Calculated properties

Formula & Case & Method & Remark & Core-level Ge 3d5/2 binding energy (from the vacuum level of the adsorbate-free surface, calibrated to one measured line) [eV] & Core-level Ge 3d5/2 binding-energy shift (relative to the substrate's own line) [eV] & Initial-state part of the Ge 3d5/2 shift (relative to the substrate's own line) [eV] & Final-state (screening) part of the Ge 3d5/2 shift (relative to the substrate's own line) [eV] \\
\hline
Ge(100)-(2×1) with two H atoms per dimer, one at each end & surface Ge atom (bonded to 3 Ge, and to Al of the adsorbate; 0.1 Å above the adsorbate-free surface's top heavy atom) beside the adsorbed product of the step Ge-H* + AlMe2(OiPr) → Ge-AlMe(OiPr)* + CH4, adsorbed at an areal density of 0.78/nm² & r²SCAN ΔSCF on r²SCAN+rVV10 geometries & its lab check passed, but had no case like this; a 3p hole stands in for the 3d one; the product may have lower forms & 33.45 & -0.21 & -0.28 & 0.07 \\